First-principles data

Within DD-PBE0 on HSE06 geometries, Li on Ga's site next to Mn on Ga's site in wurtzite GaN (space group P63mc) (charge -2, spin 2, about Cs symmetry, nucleus: N with 1 Mn at 1.85 Å, 2 Ga at 1.89 Å and 1 Li at 2.16 Å, 1.85 Å from the atom with the most spin) is found to have an isotropic ¹⁴N hyperfine coupling a of 0.47 MHz, an axial ¹⁴N hyperfine coupling b (A∥ = a + 2b) of -2.66 MHz, a quadrupole coupling eQVzz/h of ¹⁴N of -1.50 MHz and a net spin on the atom (in its Voronoi cell) of -0.089 electrons.
Within DD-PBE0 on HSE06 geometries, the Mg_Al-Mg_Al complex in wurtzite aluminium nitride (charge 0, spin 1, about Cs symmetry, nucleus: N with 3 Al at 1.91 Å and 1 Mg at 2.29 Å, 3.2 Å from the atom with the most spin) is found to have an isotropic ¹⁴N hyperfine coupling a of 8.10 MHz, an axial ¹⁴N hyperfine coupling b (A∥ = a + 2b) of 15.5 MHz, a quadrupole coupling eQVzz/h of ¹⁴N of 5.15 MHz and a net spin on the atom (in its Voronoi cell) of 0.663 electrons.
A Be_B center in h-boron nitride (at the measured lattice, charge 0, spin 1/2, about C2v symmetry, nucleus: N with 2 B at 1.41 Å and 1 Be at 1.54 Å, 2.69 Å from the atom with the most spin, mean of 2 alike) was studied in r²SCAN on HSE06 geometries (remark: in a test radical the isotropic part was over 25% off the all-electron value), where its isotropic ¹⁴N hyperfine coupling a equals 3.27 MHz and its axial ¹⁴N hyperfine coupling b (A∥ = a + 2b) equals 3.30 MHz.
Within PBEsol on HSE06 geometries, Ni on Si's site in Si2N2O (space group Cmc21) (charge -1, spin 3/2, about C1 symmetry, nucleus: N with 2 Si at 1.68 Å and 1 Ni at 1.88 Å, 1.88 Å from the atom with the most spin, mean of 2 alike) is found to have an isotropic ¹⁴N hyperfine coupling a of 11.6 MHz, an axial ¹⁴N hyperfine coupling b (A∥ = a + 2b) of 2.03 MHz, a quadrupole coupling eQVzz/h of ¹⁴N of -1.46 MHz and a net spin on the atom (in its Voronoi cell) of 0.235 electrons.